Calculations on Cu₅Au₃O₄ (space group C2) with DFT (PBE) (remark: doubtful: it includes the strain energy of another functional's geometry) yield a formation energy per atom of -0.23 eV per atom. Calculations on TaWP₂I₂ (space group P6̄m2) with PET-OMat-S (machine-learned potential) (remark: doubtful: it includes the strain energy of another functional's geometry) yield a formation energy per atom of 0.30 eV per atom.